DFT results

compound	symmetry	theory	result
orthorhombic MgAu2Al2	Pmmn	r2SCAN	⟨V_Bader⟩(Mg) 5.7 Å3; ⟨V_Bader⟩(Au) 32.9 Å3; ⟨V_Bader⟩(Al) 9.3 Å3
orthorhombic Mg8Zn2Al	Immm	r2SCAN	mean atoms-in-molecules (AIM) charge on Mg 1.34 e; mean atoms-in-molecules (AIM) charge on Zn -3.32 e; mean atoms-in-molecules (AIM) charge on Al -4.09 e